{"compound": "TaVMnOs", "space_group": "I4/mmm", "method": "PBEsol", "DOS within ~0.4 eV of EF [states/eV per atom]": 1.067, "alloy formation enthalpy from the P4/mmm parent compounds Ta2MnOs and V2MnOs [meV per atom]": 39.70}
{"compound": "MoWRh4", "space_group": "P-1", "method": "WC", "DOS within ~0.4 eV of EF [states/eV per atom]": 0.763}
{"compound": "Ca2RhPt3Sn4", "space_group": "P-4m2", "system": "neutral Rh-on-Pt antisite (4-fold site), 30-atom cell", "method": "HSE06", "DOS within ~0.4 eV of EF [states/eV per atom]": 0.325}
{"compound": "Au12Ge", "space_group": "Im-3", "system": "Pd substituting for Au, 1 in 24", "method": "HSE06", "remark": "doubtful", "DOS within ~0.4 eV of EF [states/eV per atom]": 0.303}
{"compound": "V4Au2CN", "space_group": "P-3m1", "method": "HSE03", "DOS within ~0.4 eV of EF [states/eV per atom]": 0.515}
{"compound": "niobium monoboride", "space_group": "I41/amd", "method": "HSE06", "DOS within ~0.4 eV of EF [states/eV per atom]": 0.218}
{"compound": "ZrCrGe", "space_group": "P31m", "system": "neutral zirconium-on-chromium antisite, calculated in a cell of 27 atoms", "method": "r²SCAN", "DOS within ~0.4 eV of EF [states/eV per atom]": 0.549, "electron spin polarization in an energy window around EF [%]": -10.53, "net spin magnetic moment per cell [μB]": 15.73, "largest single-site spin moment (m_max) [μB]": 2.886}
{"compound": "Ca2RhPt3", "space_group": "R-3m", "system": "iridium at the platinum position, 1-in-12 replacement", "method": "r²SCAN+D3(BJ)", "DOS within ~0.4 eV of EF [states/eV per atom]": 0.436}
{"compound": "Sn7Ge2Si5", "space_group": "Imm2", "system": "aluminum at the tin position (site 6 of 7), 1-in-14 replacement", "method": "HSE06", "DOS within ~0.4 eV of EF [states/eV per atom]": 0.104}
{"compound": "Hf2Ti6C5", "space_group": "Cm", "method": "PBEsol", "DOS within ~0.4 eV of EF [states/eV per atom]": 0.492}
{"compound": "V4CrMn", "space_group": "P4/mmm", "system": "neutral manganese-on-vanadium antisite (next to 1 Cr, 4 Mn and 9 V), calculated in a cell of 24 atoms", "method": "PBEsol", "DOS within ~0.4 eV of EF [states/eV per atom]": 0.822}
{"compound": "Sc10Ge3Te3", "space_group": "P-62m", "system": "zirconium at the scandium position (next to 3 Ge, 10 Sc and 2 Te), 1-in-20 replacement", "method": "BLYP", "DOS within ~0.4 eV of EF [states/eV per atom]": 0.819}